Calculated properties

r2SCAN + Boltzmann transport with a constant mean free path predicts that Y3AlC in Pm-3m (r2SCAN structure) (remark: not checked against measurements; its Fermi surface is small, so slight doping could change this greatly) has a transverse orbital magnetoresistance Δρ/ρ at Bλ = 100 T nm (averaged over three axes) of 6.7 %, a transverse orbital magnetoresistance Δρ/ρ at Bλ = 1000 T nm (averaged over three axes) of 200 %, an orbital contribution to the longitudinal magnetoresistance at Bλ = 100 T nm, averaged over x, y and z of 1.2 % and an orbital contribution to the longitudinal magnetoresistance at Bλ = 1000 T nm, averaged over x, y and z of 9.9 %.

PBEsol + Kubo-Greenwood predicts that randomly placed Cu atoms on Ir sites in Ir in Fm-3m (2.9 per 100 lattice sites, atoms at rest, averaged over directions) (remark: not checked against measurements) has a residual electrical resistivity of 10.2 uOhm cm and a concentration-normalised residual resistivity of the defects of 3.5 μΩ cm per % of sites.

transition-state theory on rev-vdW-DF2//r2SCAN+rVV10 (no better than guessing on published processes) predicts that the initial uptake of Hf(NO3)4 after the inhibitor (dimethylamino)trimethylsilane (100 Pa; a full layer wherever it stays) on Cu(111) (clean) vs. a-SiO2 (4.1 OH nm⁻²) (p_precursor = 10 Pa) (remark: this method missed its lab check on sticking probabilities; first steps on ideal surfaces, not a film's selectivity; one patch of a glass that a learned potential made; the slab has a lower form; this approach missed its lab check on selectivity; uptake on Cu(111) may be too high; uptake on SiO2 may be too high) has a log10 of the uptake rate ratio of Cu(111) to SiO2 at 150 °C of 25.8 and a log10 of the uptake rate ratio of Cu(111) to SiO2 at 250 °C of 22.0.

r2SCAN+rVV10//rev-vdW-DF2 gives OH overlayer on IrAl(110) with both Al and Ir exposed (A = 1.02 nm²) (remark: not checked against measurements; the surface itself rearranges; lies above a mixture of thinner and denser layers in rev-vdW-DF2) an average formation energy per adsorbate with respect to H2O and H2 gases, 9.8 adsorbates/nm² of -0.70 eV.